Fe7Ga6 in R-3m by r2SCAN → maximum on-site magnetic moment 3.02 μ_B, magnetization 1.17 T, magnitude of the spin polarisation P at the Fermi energy 57 %, magnetic energy difference ΔE = E_other − E_FM (lowest-energy other order) 8 meV per magnetic atom
α-PbF2 in Pnma by HSE06+D3 → magnetic moment 0.00 μ_B/atom
Li₆Ba₂Mg in C2/m by r2SCAN → magnetic moment 0.00 μ_B/atom
Al₂GeTe in I-42d by the study of doping limits (r2SCAN, against HSE06's band edges) → n-type doping limit below the CBM 0.28 eV, Fermi-level limit for hole doping, measured upward from the top of the valence band 0.21 eV, larger of the n-type and p-type doping limits 0.28 eV
AgReO₄ in I4₁/a by HSE06 → computed band gap E_g 4.22 eV
PbC₂O₄ in C2/c by r2SCAN+rVV10 → mean atomic volume 12.9 Å^3/atom
Zr₃Hg(111) in Pm-3n by r2SCAN → surface energy per unit area 1.84 J/m²
UCoNi in Imma by r2SCAN (remark: 68% if the elements aren't told apart) → area fraction of the dominant facet family in the Wulff shape 28 %
Sr₂SiS₄ in P2₁ by r2SCAN+rVV10 → D_calc 3.26 g/cc, energy relative to competing phases -65 meV atom⁻¹, atomization energy per atom 4.83 eV/atom; vs measured: Sr2SiS4 (monoclinic, P21/m): density = 3.23 g/cm³ (X-ray density)
Cs7CaPd4I24 in Cm by HSEsol → mean atomic volume 39.6 Å^3/atom
LaMoO₄ in C2/c by r2SCAN+U → magnetic moment 0.00 μ_B/atom
LaPt in Cmcm by r2SCAN+rVV10 → heat of formation -1.24 eV/atom; vs measured: formation enthalpy = -199 kJ/mol (298 K, high temperature calorimetry)
BiCuTe₂ in Pnma by r2SCAN+rVV10 → mean atomic volume 29.7 Å^3/atom
cubic Laves phase HfW₂ by r2SCAN → shear modulus 102 GPa, Young modulus 267 GPa
(NO₂)AsF₆ in C2/m by r2SCAN+rVV10 → heat of formation -1.69 eV/atom
Sc₃CuSi₂(101) in Pnma by r2SCAN+rVV10 → surface energy per unit area 1.60 J/m²
Pb₃GeSe₄ in Pm-3m by r2SCAN+rVV10 → magnetic moment 0.00 μ_B/atom
wurtzite AlSb by the study of doping limits (r2SCAN, against HSE06's band edges) → n-type doping limit below the CBM -0.09 eV, Fermi-level limit for hole doping, measured upward from the top of the valence band -0.71 eV
Pd₃Se(001) in Cmcm by r2SCAN+rVV10 → surface energy per unit area 1.12 J/m²
In₃GaN₄ in P6₃mc by r2SCAN → mean atomic volume 14.4 Å^3/atom
Li₂PdO₂ in Immm by HSE06 → computed band gap E_g 3.20 eV
Ca₇SiN₆ in Pbcn by r2SCAN → mean atomic volume 15.2 Å^3/atom
Nb4Ru in R-3m by r2SCAN → B_0 208 GPa
BiZn₈Ta₇O₂₈ in Cm by r2SCANh → heat of formation -2.31 eV/atom
Sr₇YAl₁₆Si₁₆O₆₄ in P-3 by r2SCAN → heat of formation -3.23 eV/atom
La7InNb24O72 in P1, no spin by r2SCAN → mean atomic volume 13.9 Å^3/atom
RbYSe₂ in R-3m by HSE06 → computed direct gap E_g^dir 3.62 eV
Ba(SCN)₂ in C2/c by an estimate of Ce³⁺'s light (r2SCAN+U ΔSCF and a learned potential's force constants) → estimated ΔE_Stokes(Ce³⁺) 0.38 eV, estimated bandwidth of each component of the Ce³⁺ emission doublet at room temperature 245 meV
Fe₇Al(PO₄)₈ in P1 by r2SCAN+U → shear modulus 13 GPa, Young modulus 24 GPa
zinc-blende GeSi by a search for surface states (r2SCAN) → computed in-gap extent of unoccupied surface states below the bulk CBM 0.64 eV, computed energy by which filled surface states extend into the bandgap 0.00 eV, computed part of the energy gap E_g taken up by surface states 0.64 eV
Eu₂Y in P6₃/mmc by r2SCAN+rVV10 → heat of formation 0.03 eV/atom
BaCa₂Cl₆ in P-31m by r2SCAN+rVV10 → B_0 27 GPa